compound	theory	remark	ΔH_rxn at 298 K [kJ mol⁻¹]
gas-phase protolysis WH2Cp2 + PH3 → WH(PH2)Cp2 + H2	r2SCAN-D4//ωB97X-D3(BJ)	the same calculation in ωB97M-V missed its lab check on transition metals' reaction enthalpies	-0.6